DFT results

1. cubic Ir (Fm3̄m), Cr solute substituting for Ir at the 60° dislocation with Burgers vector 1/2⟨110⟩, Burgers vector 1/2⟨110⟩, line along ⟨110⟩, glide plane (111), one defect per 8.1 Å of line: RPBE on PBEsol geometries (remark: the same calculation in r2SCAN missed its lab check in other metals) binding energy to the dislocation (positive if they attract) 0.23 eV
2. gas-phase reaction Al(CH3)3 + Si(OH)(NH2)3 → Al(OSi(NH2)3)(CH3)2 + CH4, second reactant: a molecular model of a silanol on nitride; surface modeled: silicon nitride: ωB97X-D3(BJ) Al-C distance (reacting bond in the first reactant) 1.96 Å, Al-C Mayer bond order (reacting bond in the first reactant) 1.05, Hirshfeld charge on the Al in the first reactant 0.59 e, H-O distance (reacting bond in the second reactant) 0.96 Å, H-O Mayer bond order (reacting bond in the second reactant) 0.94
3. pristine W(110), reaction HfCpCl3 → C5H4Cl3Hf* + H* (by C-H scission; HfCpCl3 = trichloro(cyclopentadienyl)hafnium) at a full inhibitor layer of bis(dimethylamino)dimethylsilane (bound by SiMe2(NMe2)2 → SiC4H12N* + C2H6N*; 1.3 per nm²), 1.48 nm² cell: rev-vdW-DF2//r2SCAN+rVV10 (remark: not checked against measurements; the inhibitors move aside, over an unknown barrier) transition-state energy (relative to the separated reactants) 1.00 eV, activation barrier (from the adsorbed state) 1.48 eV, shift of the transition-state energy by the inhibitor (inhibited less uninhibited surface, each at its best site) 3.45 eV, reaction energy (from the separated reactants to the adsorbed products) 0.24 eV
4. gaseous Zr(OH), name: hydroxozirconium: B2GP-PLYP-D3(BJ)//ωB97X-D3(BJ) (remark: not checked against measurements; spin-contaminated) vertical ionization energy 6.14 eV, adiabatic ionization energy 6.13 eV, vertical electron affinity 0.22 eV, adiabatic electron affinity 0.37 eV, anion vertical detachment energy 0.55 eV
5. hydroxylated α-Al₂O₃(0001) (15.3 bridging OH per nm²) with adsorbed RuO₄, coverage 0.73 per nm², intact: HSE06-D3//r2SCAN+rVV10 (remark: not checked against measurements; the gap nearly closes, so it's sensitive to the cell and method) adsorption energy (negative if bound) -0.63 eV
6. non-defect In-O bond near the interface of a-In₃GaZn₂O₈ covered by a-Al₂O₃, 1.7 Å into the amorphous In3GaZn2O8 from interface 1, total charge 0, reaction: among the atoms of In-O + HF, a step that breaks In-O, Zn-O, O-Al and O-H and forms Ga-F, In-O, In-O and O-H: HSE06 (remark: one path at one site in one model; a more direct path may be much lower; not checked against measurements) energy of the transition state relative to the neutral site alone and HF in the gas 1.04 eV
7. OSG (SiCOH) with two methyl groups per three Si atoms (modeled as Si₂₇C₁₈O₄₅H₅₄), reaction Si-O + H2O → Si-OH + H-O of one molecule with one Si-O bond, at one 1.63 Å bond picked as typical, with the attacked Si bonded to 3 O and 1 C, and the leaving O to 2 Si at an angle of 145° to the bond: rev-vdW-DF2 on r2SCAN+rVV10 geometries (remark: barely checked against measurements; the glass is a bond-switching model; probably about 0.2 eV too low, to judge by coupled cluster on molecules) transition-state energy (relative to the free gas and the empty glass) 1.32 eV, activation barrier (from the molecule's lowest state beside the bond) 1.73 eV
8. amorphous InGaZnO₄ (a-InGaZnO₄), O atom (bonded to 2 In and 1 Ga; 3.29 Å from the defect) at an O vacancy holding two H (charge +2; as one H on metal and a hydroxyl; the missing O was bonded to 2 In, 1 Ga and 1 Zn; nearest metals In at 2.0 Å, Zn at 2.1 Å, Ga at 2.3 Å, In at 2.8 Å and Zn at 3.2 Å): HSE06 on r2SCAN geometries (remark: such values missed their lab check; a learned potential made the glass) quadrupole coupling C_Q of ¹⁷O 6.36 MHz